Computed values

| Formula | Case | Functional | Remark | ⁶⁷Zn C_Q [MHz] | EFG asymmetry parameter η |
|---|---|---|---|---|---|
| amorphous In-Ga-Zn oxide (In:Ga:Zn = 3:1:2) | Zn atom (bonded to 4 O; 3.67 Å from the defect) at an O vacancy holding one H (charge +1; as H on metal; the missing O was bonded to 3 In; nearest metals In at 2.1 Å, In at 2.2 Å, In at 2.6 Å, Zn at 3.3 Å and Zn at 3.5 Å) | r²SCAN | such values missed their lab check; a learned potential made the glass | -21.1 | 0.74 |